Calculated properties

Crystal & System & Functional & Remark & log10 of the rate constant (s⁻¹) for reaction from the adsorbed state at 100 °C & log10 of the rate constant (s⁻¹) for reaction from the adsorbed state at 200 °C & log10 of the rate constant (s⁻¹) for reaction from the adsorbed state at 300 °C & log10 of the rate constant (s⁻¹) for reaction from the adsorbed state at 400 °C \\
\hline
amorphous SiO2 with 4.1 OH per nm² & reaction (O)2Al(OiPr)* + H2O → (O)2Al(OH)* + iPrOH (co-reactant's ligand exchange; following O-H* + AlMe2(OiPr) → O-AlMe(OiPr)* + CH4 and then O-H* + O-AlMe(OiPr)* → (O)2Al(OiPr)* + CH4; the grafted Al is bonded to two O, one OH and one Si of the surface), 1.45 nm² cell & transition-state theory on HSE06-D3(BJ)//r2SCAN+rVV10 with a ωB97M-V cluster correction & r2SCAN+rVV10 missed its lab check on barriers; one patch of a glass that a learned potential made; the products lie above the transition state & 7.2 & 8.2 & 8.9 & 9.4 \\